| compound | symmetry | system | method | result |
|---|---|---|---|---|
| CoZnSi$_{2}$O$_{6}$ | C2/c, No. 15 | - | r2SCAN+U | formation energy -2.5 eV per atom |
| CuAl2-type NiTa$_{2}$ | - | (310) facet, spin-restricted | r2SCAN meta-GGA | surface energy σ 3.0 J/m2 |
| Mo$_{2}$CaO$_{4}$ | Fd$\bar{3}$m, No. 227 | - | r2SCAN+U+rVV10 | net magnetic moment μ 0.0 μB/atom |
| FeCu$_{5}$O$_{8}$ | F$\bar{4}$3m, No. 216 | - | r2SCAN+U | D$_{calc}$ 5.90 g/cm^3; decomposition energy (negative if stable) 84 meV per atom |